1. amorphous InGaZnO4 of low density (5.53 g/cm³), O atom (of a hydroxyl; neighbours Zn at 1.87 Å (which has 4 O), Zn at 1.93 Å (4 O); H at 0.989 Å; 0.99 Å from the defect) at interstitial H (charge +1; as a hydroxyl; nearest metals Zn at 2.4 Å, Zn at 2.5 Å, Zn at 2.7 Å, In at 3.1 Å and Ga at 3.4 Å): r2SCAN with a full core hole (remark: such values missed their lab check; a learned potential made the glass; includes a lasting rearrangement of the glass) shift of the onset of the O K-edge absorption (relative to the same atom without the defect) 1.48 eV, shift of the centroid of the O K-edge absorption (relative to the same atom without the defect) 1.11 eV